First-principles data

Task: estimate the Boltzmann equation in the hybrid HSE06 result for BaZn$_2$O$_3$ (Cmc2$_1$, #36) (temperature: 300).
Answer: mean lattice thermal conductivity at 300 K by the Boltzmann equation in HSE06 3.40 W/(m K), lattice thermal conductivity in its worst direction at 300 K by the Boltzmann equation in HSE06 2.77 W/(m K), ratio of the best direction's lattice thermal conductivity to the worst's at 300 K by the Boltzmann equation in HSE06 1.42, mean width of the phonons, as a share of their frequency, at 300 K by the Boltzmann equation in HSE06 2.55 % and share of the lattice thermal conductivity that is tunnelling between modes at 300 K by the Boltzmann equation in HSE06 6.64 %

Q: What does r2SCAN give for Pd5Al2 (Cccm)?
A: The shear modulus is 38 GPa and the Young's modulus is 105 GPa.

Task: estimate the r2SCAN+rVV10 result for a (0001)-oriented surface of Mg$_2$Ga$_2$S$_5$ (P-3m1, #164).
Answer: surface energy 0.1 J/m2

Q: What does HSEsol give for CuPt-ordered GaAlAs$_2$ (R3m, #160)?
A: The volume is 22 Å³/atom.

Task: estimate the Boltzmann equation in the hybrid HSE06 result for calcium ferrite-type CaAl2O4 (Pnma).
Answer: share of the lattice thermal conductivity that is tunnelling between modes at 300 K by the Boltzmann equation in HSE06 5.86 %, ratio of the best direction's lattice thermal conductivity to the worst's at 300 K by the Boltzmann equation in HSE06 2.32, lattice thermal conductivity in its worst direction at 300 K by the Boltzmann equation in HSE06 9.26 W/(m K), mean width of the phonons, as a share of their frequency, in HSE06 at 300 K 1.1 % and mean lattice thermal conductivity in HSE06 at 300 K 13.6 W/(m K)

Q: What does vdW-DF3-opt2 give for CdI2-type TiTe$_2$?
A: The formation energy is -0.7 eV/atom.
Measurements on it find a formation enthalpy of -50.9 kcal/mol, or -0.736 eV/atom.

Task: estimate the G0W0 with spin-orbit coupling result for orthorhombic LiInSe$_2$.
Answer: calculated band gap 3.0 eV
In experiments on LiInSe2 (Pna21), the band gap is 2.86 eV (orthorhombic, direct).

Q: What does r2SCAN give for a (0 0 1)-oriented surface of Sc$_2$RuIn (P4/mmm, #123)?
A: The surface energy is 1.1 J/m2.